Simulation summary

We ran r2SCAN meta-GGA on cleavage fracture on a (111) plane decorated with Be_Al substitutional defects in cubic Al (aluminum) (space group Fm-3m) (beryllium sheet concentration 3.63/nm², equivalent to 1 in every 4 primitive planar cells, neutral supercell, split at an interlayer distance of 2.30 Å and then relaxed, Be on the exposed face) and found that its Bader charge on Be is 0.18 e, its shortest beryllium-aluminum distance is 2.589 Å and its vertical position of Be with respect to the outermost host atom (positive outward) is -0.27 Å.
When Be replacing Ga at the I_1 fault, (0001) plane, in hexagonal GaN (gallium nitride) (space group P63mc) (in the q = -1 charge state) is calculated with r2SCAN meta-GGA, the QTAIM charge of Be in the site adjacent to the fault plane is 1.73 e, the d_NN(Be), site closest to fault plane is 1.826 Å, the Bader charge on Be in the bulk-like region far from the fault is 1.74 e and the Be nearest-neighbour distance far from the fault plane is 1.828 Å.
We ran r2SCAN meta-GGA on Be_Ru at the (0001) I2 stacking fault in hexagonal Ru (ruthenium) (space group P63/mmc) and found that its QTAIM charge of Be in the site adjacent to the fault plane is 1.30 e, its d_NN(Be), site closest to fault plane is 2.656 Å, its Bader charge on Be in the bulk-like region far from the fault is 1.42 e, its Be nearest-neighbour distance far from the fault plane is 2.622 Å and its relaxation volume Ω_rel in the bulk-like region distant from the fault is -2.9 Å³.
We ran r2SCAN meta-GGA on a complex of oxygen-site fluorine and a hydrogen interstitial in wurtzite beryllium oxide (in the q = 0 charge state) and found that its mean Bader charge on 2 Be atoms at 1.6 Å from the defect centre is 1.70 e, its mean Bader charge on 2 Be atoms at 2.1 Å from the defect centre is 1.73 e, its QTAIM charge of a single Be atom 2.5 Å away from the defect centre is 1.73 e, its mean Bader charge on 4 O atoms at 2.6 Å from the defect centre is -1.73 e, its QTAIM charge of a single O atom 2.7 Å away from the defect centre is -1.72 e and its QTAIM charge of a single Be atom 2.8 Å away from the defect centre is 1.73 e.
When cleavage fracture on a (111) plane decorated with Be_Rh substitutional defects in cubic Rh (rhodium) (space group Fm-3m) (beryllium sheet concentration 4.0/nm², equivalent to 1 in every 4 primitive planar cells, neutral supercell, split at an interlayer distance of 2.19 Å and then relaxed, Be on the exposed face) is calculated with r2SCAN meta-GGA, the Bader charge on Be is 1.38 e, the shortest beryllium-rhodium distance is 2.431 Å and the vertical position of Be with respect to the outermost host atom (positive outward) is -0.24 Å.
When a single interstitial Be atom in a-InGaZnO4 (charge state +2, averaged over cells) is calculated with r2SCAN meta-GGA (remark: a learned potential made the glass), the Bader atomic charge of Be at the TS of the hop is 1.75 e, the M_tot at the migration TS is 0 μ_B, the d_NN(Be) at the migration transition state is 1.52 Å and the E_strain of the glass (transition state of migration) is 4.32 eV.